Calculated properties

RuIr2Si6 (space group P-3m1); MACE-MPA-0 (machine-learned potential); min. optical phonon freq. at Γ (imag. as negative) 22.24 cm^-1